## Sc6Ni5Pt (Cmmm)
r²SCAN results
ħω_p (intraband, unscreened): 5.90 eV
minimum unscreened plasma energy over polarizations: 5.83 eV
lowest plasmon frequency: 13.16 eV
LSPR quality factor −ε′/ε″ (λ = 633 nm): 0.21
solar energy absorption of an opaque layer: 40 %
luminous transmittance of a 10 nm thick film: 50 %

## Ba2PtIn (Amm2)
r²SCAN results
ħω_p (intraband, unscreened): 3.06 eV
minimum unscreened plasma energy over polarizations: 1.76 eV
lowest plasmon frequency: 6.67 eV
LSPR quality factor −ε′/ε″ (λ = 633 nm): 0.00
solar energy absorption of an opaque layer: 49 %
luminous transmittance of a 10 nm thick film: 40 %

## orthorhombic AlScGe (Cmcm, orthorhombic)
r²SCAN results
ħω_p (intraband, unscreened): 4.07 eV
minimum unscreened plasma energy over polarizations: 3.43 eV
lowest plasmon frequency: 16.22 eV
solar energy absorption of an opaque layer: 45 %
luminous transmittance of a 10 nm thick film: 20 %
width of the photon-energy range with hyperbolic dispersion: 0.00 eV

## hexagonal AgPd<sub>3</sub>Ca<sub>2</sub> (P6<sub>3</sub>/mmc, hexagonal)
r²SCAN results
ħω_p (intraband, unscreened): 3.57 eV
lowest plasmon frequency: 8.59 eV
LSPR quality factor −ε′/ε″ (λ = 633 nm): 0.13
solar energy absorption of an opaque layer: 42 %
luminous transmittance of a 10 nm thick film: 29 %
width of the photon-energy range with hyperbolic dispersion: 0.00 eV

## tetragonal MgCa<sub>4</sub>Sr<sub>4</sub> (I4/mmm, tetragonal)
r²SCAN results
ħω_p (intraband, unscreened): 3.00 eV
minimum unscreened plasma energy over polarizations: 2.92 eV
lowest plasmon frequency: 8.22 eV
LSPR quality factor −ε′/ε″ (λ = 633 nm): 1.8
solar energy absorption of an opaque layer: 29 %
luminous transmittance of a 10 nm thick film: 62 %

## hexagonal InPtLu (P-62m, hexagonal)
r²SCAN results
ħω_p (intraband, unscreened): 4.18 eV
minimum unscreened plasma energy over polarizations: 3.40 eV
solar energy absorption of an opaque layer: 45 %
luminous transmittance of a 10 nm thick film: 26 %
interband ε<sub>2</sub> averaged over 800–2500 nm: 24

## tetragonal In<sub>4</sub>Zn<sub>3</sub>AuBa<sub>2</sub> (P-4m2, tetragonal)
r²SCAN results
ħω_p (intraband, unscreened): 4.79 eV
minimum unscreened plasma energy over polarizations: 3.85 eV
lowest plasmon frequency: 10.18 eV
LSPR quality factor −ε′/ε″ (λ = 633 nm): 0.46
solar energy absorption of an opaque layer: 37 %
luminous transmittance of a 10 nm thick film: 29 %

## tetragonal Al<sub>2</sub>AgY<sub>5</sub> (I4/mcm, tetragonal)
r²SCAN results
ħω_p (intraband, unscreened): 1.51 eV
minimum unscreened plasma energy over polarizations: 1.41 eV
lowest plasmon frequency: 12.45 eV
LSPR quality factor −ε′/ε″ (λ = 633 nm): 0.84
solar energy absorption of an opaque layer: 40 %
luminous transmittance of a 10 nm thick film: 45 %

## La2IrAu3Ga4 (P-4m2)
r²SCAN results
ħω_p (intraband, unscreened): 4.04 eV
minimum unscreened plasma energy over polarizations: 1.81 eV
lowest plasmon frequency: 13.23 eV
LSPR quality factor −ε′/ε″ (λ = 633 nm): 0.18
solar energy absorption of an opaque layer: 39 %
luminous transmittance of a 10 nm thick film: 28 %

## monoclinic SnPt<sub>2</sub>Sr<sub>2</sub> (C2/c, monoclinic)
r²SCAN results
ħω_p (intraband, unscreened): 2.91 eV
minimum unscreened plasma energy over polarizations: 2.23 eV
lowest plasmon frequency: 11.44 eV
LSPR quality factor −ε′/ε″ (λ = 633 nm): 0.01
solar energy absorption of an opaque layer: 48 %
luminous transmittance of a 10 nm thick film: 31 %

## tetragonal Ga<sub>4</sub>Pd<sub>3</sub>IrLa<sub>2</sub> (P-4m2, tetragonal)
r²SCAN results
ħω_p (intraband, unscreened): 4.26 eV
minimum unscreened plasma energy over polarizations: 2.86 eV
lowest plasmon frequency: 12.97 eV
LSPR quality factor −ε′/ε″ (λ = 633 nm): 0.29
solar energy absorption of an opaque layer: 37 %
luminous transmittance of a 10 nm thick film: 30 %

## tetragonal CuNi<sub>4</sub>Co (P4/mmm, tetragonal)
r²SCAN results
ħω_p (intraband, unscreened): 6.54 eV
minimum unscreened plasma energy over polarizations: 6.31 eV
LSPR quality factor −ε′/ε″ (λ = 633 nm): 0.57
solar energy absorption of an opaque layer: 28 %
luminous transmittance of a 10 nm thick film: 21 %
width of the photon-energy range with hyperbolic dispersion: 0.00 eV

## tetragonal AlIn<sub>2</sub> (I4/mcm, tetragonal)
r²SCAN results
ħω_p (intraband, unscreened): 8.93 eV
minimum unscreened plasma energy over polarizations: 8.79 eV
lowest plasmon frequency: 11.89 eV
LSPR quality factor −ε′/ε″ (λ = 633 nm): 2.2
solar energy absorption of an opaque layer: 11 %
luminous transmittance of a 10 nm thick film: 12 %

## CsCl-type MnV
r²SCAN results
ħω_p (intraband, unscreened): 4.74 eV
lowest plasmon frequency: 12.65 eV
solar energy absorption of an opaque layer: 46 %
luminous transmittance of a 10 nm thick film: 25 %
interband ε<sub>2</sub> averaged over 800–2500 nm: 24

## hexagonal Zn<sub>6</sub>AgSc<sub>2</sub> (P6/mmm, hexagonal)
r²SCAN results
ħω_p (intraband, unscreened): 4.06 eV
minimum unscreened plasma energy over polarizations: 3.38 eV
lowest plasmon frequency: 13.39 eV
LSPR quality factor −ε′/ε″ (λ = 633 nm): 0.34
solar energy absorption of an opaque layer: 38 %
luminous transmittance of a 10 nm thick film: 31 %

## Sr3Au2Al4 (C2/m)
r²SCAN results
ħω_p (intraband, unscreened): 3.38 eV
minimum unscreened plasma energy over polarizations: 2.23 eV
lowest plasmon frequency: 9.97 eV
LSPR quality factor −ε′/ε″ (λ = 633 nm): 0.40
solar energy absorption of an opaque layer: 42 %
luminous transmittance of a 10 nm thick film: 35 %